DFT results

1. hydroxylated (001) surface of monoclinic HfO2 with 7.6 bridging OH groups per nm², those unreacted O-H bonds that were held in place (2 per cell) around the step O-H* + O-HfCl3* → (O)2HfCl2* + HCl (earlier: HfCl4 binds at O-H and loses Cl as HCl; one surface proton had also moved), computational cell 1.1 nm² in area: finite-field PBEsol (remark: not checked against measurements; the product may have lower forms; each bond is taken as a local mode) post-reaction IR intensity summed over their stretching modes, with the field perpendicular to the surface 38 km/mol
2. amorphous InGaZnO4 surface with 6.9 OH groups per nm², those unreacted O-H bonds that were held in place (4 per cell) around the step O-SiH3* + H2O → O-SiH2(OH)* + H2 (earlier: SiH3(NiPr2) binds at O-H and loses NiPr2 as HNiPr2), computational cell 1.2 nm² in area: finite-field PBEsol (remark: not checked against measurements; one small patch, and a learned potential made the glass; each bond is taken as a local mode) summed IR stretch intensity (before the step, E ⊥ surface) 107 km/mol
3. β-Si3N4(0001) with surface densities of 6.0 nm⁻² for NH2 and 6.0 nm⁻² for NH, those unreacted N-H bonds that were held in place (17 per cell) around the step N-HfCl3* + N2H4 → N-HfCl2(NHNH2)* + HCl (earlier: HfCl4 binds at N-H and loses Cl as HCl), computational cell 1.5 nm² in area: finite-field PBEsol (remark: not checked against measurements; each bond is taken as a local mode) summed IR stretch intensity (before the step, E ⊥ surface) 125 km/mol